Calculated properties

At the r²SCAN+rVV10 level, a surface Si atom (bonded to 3 Si, and to O of the adsorbate; 0.4 Å below the adsorbate-free surface's top heavy atom) beside intact adsorbed SiMe3(OH) on bare Si(100) in the p(2×2) buckled-dimer reconstruction (coverage 0.85 × 10¹⁴ cm⁻²) (remark: at best metastable, as a reacted form is lower) shows a smallest bonded Si–Si distance of 2.36 angstrom, a longest Si–Si bond of 2.42 angstrom and a Si–O bond length to the adsorbate of 1.86 angstrom.